When Na3Li2BO4 [C2/c] is calculated with GGA-PBE, the D_calc is 2.51 g/cm³, the energy above the convex hull of competing phases is 150 meV per atom and the cohesive energy E_c is 4.30 eV per atom.
We ran r2SCAN+rVV10 on MgBe2P2 [P-3m1] and found that its D_calc is 2.44 g/cm³, its energy above the convex hull of competing phases is -89 meV per atom and its cohesive energy E_c is 3.92 eV per atom.